Calculated properties

We ran MN15-L on perovskite-type Mn4C in Pm-3m (+3.6% uniaxial strain along [001]) (remark: doubtful: the run may have ended in a false, metastable or unconverged electronic or spin state) and found that its D(E) averaged from about 0.2 eV below to about 0.2 eV above E$_F$ is 0.545 states/eV per atom, its degree of spin polarisation around E$_F$ is -30.16 % and its highest spin magnetic moment among all atomic sites is 3.977 μB.

When NbBaB$_4$ in P6/mmm (on the lattice of CaNbB4) is calculated with r2SCAN meta-GGA, the D(E) averaged from about 0.2 eV below to about 0.2 eV above E$_F$ is 0.353 states/eV per atom.

We ran r2SCAN meta-GGA on Al$_3$Ni in Pmmm (-1.6% biaxial strain in the (001) plane) and found that its D(E) averaged from about 0.2 eV below to about 0.2 eV above E$_F$ is 0.356 states/eV per atom, its mean magnitude of the group velocity on the Fermi surface is 8.248 10⁵ m/s and its average in-plane stress (σ$_{xx}$ + σ$_{yy}$)/2 (tensile > 0) is -1.782 GPa.

When Zn$_4$Ag$_3$CuLi in Imm2 (+0.5% biaxial strain in the (010) plane) is calculated with r2SCAN meta-GGA, the D(E) averaged from about 0.2 eV below to about 0.2 eV above E$_F$ is 0.257 states/eV per atom, the elastic strain energy is 0.376 meV/atom and the average in-plane stress (σ$_{xx}$ + σ$_{yy}$)/2 (tensile > 0) is 0.832 GPa.

We ran vdW-DF3-opt1 on Mg4IrNiIn2 in P-6m2 and found that its D(E) averaged from about 0.2 eV below to about 0.2 eV above E$_F$ is 0.538 states/eV per atom.

When W$_2$MgO$_6$ in P$\bar{3}$1m is calculated with WC, the D(E) averaged from about 0.2 eV below to about 0.2 eV above E$_F$ is 0.717 states/eV per atom.

When CeZnCd in P63/mmc is calculated with HSE06 hybrid DFT, the D(E) averaged from about 0.2 eV below to about 0.2 eV above E$_F$ is 0.481 states/eV per atom, the degree of spin polarisation around E$_F$ is 38.58 % and the highest spin magnetic moment among all atomic sites is 1.144 μB.

We ran MS-PBEl on SnSc$_2$BaO$_6$ in P4/mmm and found that its D(E) averaged from about 0.2 eV below to about 0.2 eV above E$_F$ is 0.711 states/eV per atom.

We ran DFT (PBEsol) on GaCdBi2 in Fm-3m (remark: doubtful) and found that its D(E) averaged from about 0.2 eV below to about 0.2 eV above E$_F$ is 0.474 states/eV per atom and its mean magnitude of the group velocity on the Fermi surface is 9.883 10⁵ m/s.

We ran DFT-LDA on Ti$_3$Hf$_2$CN$_4$ in I4mm (-3% biaxial strain in the (110) plane) and found that its D(E) averaged from about 0.2 eV below to about 0.2 eV above E$_F$ is 0.330 states/eV per atom.

When Ni$_2$CoV$_3$Si$_3$ in P3m1 is calculated with MN15-L, the D(E) averaged from about 0.2 eV below to about 0.2 eV above E$_F$ is 0.707 states/eV per atom.

When D022 Al$_3$V is calculated with MS-B86bl, the D(E) averaged from about 0.2 eV below to about 0.2 eV above E$_F$ is 0.215 states/eV per atom and the mean magnitude of the group velocity on the Fermi surface is 1.963 10⁵ m/s.

When FeCaSi$_2$ in Cmcm (at 10 GPa) is calculated with BEEF-vdW, the D(E) averaged from about 0.2 eV below to about 0.2 eV above E$_F$ is 0.718 states/eV per atom and the highest spin magnetic moment among all atomic sites is 0.121 μB.

When Pd$_5$Co$_3$ in P4/mmm is calculated with DFT (PBEsol), the D(E) averaged from about 0.2 eV below to about 0.2 eV above E$_F$ is 1.049 states/eV per atom, the degree of spin polarisation around E$_F$ is -69.79 % and the highest spin magnetic moment among all atomic sites is 1.968 μB.

We ran HSEsol+SOC on Zr$_2$Te in Cmcm (-1.5% biaxial strain in the (010) plane) and found that its D(E) averaged from about 0.2 eV below to about 0.2 eV above E$_F$ is 0.416 states/eV per atom.

We ran HSEsol on Ti$_2$Se in P6$_3$/mmc and found that its D(E) averaged from about 0.2 eV below to about 0.2 eV above E$_F$ is 0.413 states/eV per atom.

We ran r2SCAN meta-GGA on AgNiRhRu in Cmm2 (on the lattice of RuRhNiCu) and found that its D(E) averaged from about 0.2 eV below to about 0.2 eV above E$_F$ is 1.091 states/eV per atom and its mean magnitude of the group velocity on the Fermi surface is 3.342 10⁵ m/s.

When CoIrMo in P2$_1$/m is calculated with r2SCAN meta-GGA, the D(E) averaged from about 0.2 eV below to about 0.2 eV above E$_F$ is 0.830 states/eV per atom, the Hill shear modulus is 147.5 GPa, the Hill-averaged Young's modulus is 382.3 GPa, the Poisson's ratio from the Hill-averaged bulk and shear moduli is 0.296, the v$_L$ (polycrystal) is 5.924 km/s and the transverse elastic wave velocity in the polycrystal is 3.189 km/s.

We ran N12-SX on MoP$_2$ in P6/mmm and found that its D(E) averaged from about 0.2 eV below to about 0.2 eV above E$_F$ is 0.407 states/eV per atom.

We ran PBEsol+SOC on AuAg in Pm-3m and found that its D(E) averaged from about 0.2 eV below to about 0.2 eV above E$_F$ is 0.275 states/eV per atom and its mean magnitude of the group velocity on the Fermi surface is 13.16 10⁵ m/s.

We ran DFT (PBEsol) on Y5Cu4Ga in P4/mmm and found that its D(E) averaged from about 0.2 eV below to about 0.2 eV above E$_F$ is 0.612 states/eV per atom.

When Pt$_2$SeO in P4/mmm is calculated with DFT-LDA, the D(E) averaged from about 0.2 eV below to about 0.2 eV above E$_F$ is 0.630 states/eV per atom and the mean magnitude of the group velocity on the Fermi surface is 7.155 10⁵ m/s.

We ran PBEsol+SOC on CrNi2Rh in P4/mmm and found that its D(E) averaged from about 0.2 eV below to about 0.2 eV above E$_F$ is 1.302 states/eV per atom, its highest spin magnetic moment among all atomic sites is 1.967 μB and its maximum absolute site-resolved orbital moment m$_{orb}$ is 0.026 μB.

We ran HSE06 hybrid DFT on Pt$_2$CaAs in I$\bar{4}$2d (on the lattice of BaPt2As) and found that its D(E) averaged from about 0.2 eV below to about 0.2 eV above E$_F$ is 0.256 states/eV per atom.

We ran rMS-RPBEl on Mn$_2$TiSe$_6$ in P$\bar{3}$m1 and found that its D(E) averaged from about 0.2 eV below to about 0.2 eV above E$_F$ is 0.255 states/eV per atom, its degree of spin polarisation around E$_F$ is 46.23 % and its highest spin magnetic moment among all atomic sites is 3.217 μB.

We ran r2SCAN meta-GGA on Zn$_4$Nb in R$\bar{3}$m and found that its D(E) averaged from about 0.2 eV below to about 0.2 eV above E$_F$ is 0.457 states/eV per atom.

When Hf$_3$GeN in Cmcm (+1.6% biaxial strain in the (100) plane) is calculated with r2SCAN meta-GGA, the D(E) averaged from about 0.2 eV below to about 0.2 eV above E$_F$ is 0.368 states/eV per atom, the elastic strain energy is 6.701 meV/atom and the average in-plane stress (σ$_{xx}$ + σ$_{yy}$)/2 (tensile > 0) is 4.295 GPa.

We ran DFT-LDA on HfO in P$\bar{6}$2m and found that its D(E) averaged from about 0.2 eV below to about 0.2 eV above E$_F$ is 0.035 states/eV per atom.

We ran r2SCAN meta-GGA on Ni$_2$Se$_3$ in R$\bar{3}$m (on the lattice of Pd2Se3) and found that its D(E) averaged from about 0.2 eV below to about 0.2 eV above E$_F$ is 0.700 states/eV per atom.

When Cu$_2$AgTi in Pmm2 is calculated with HSE03, the D(E) averaged from about 0.2 eV below to about 0.2 eV above E$_F$ is 0.449 states/eV per atom.

When Al$_3$Ru$_2$ in I4/mmm (-1.5% biaxial strain in the (001) plane, other dimensions held) is calculated with OFR2, the D(E) averaged from about 0.2 eV below to about 0.2 eV above E$_F$ is 0.264 states/eV per atom, the elastic strain energy is 10.03 meV/atom and the average in-plane stress (σ$_{xx}$ + σ$_{yy}$)/2 (tensile > 0) is -7.750 GPa.

We ran TM on Al$_6$Cu$_2$AgPt in P3m1 and found that its D(E) averaged from about 0.2 eV below to about 0.2 eV above E$_F$ is 0.286 states/eV per atom.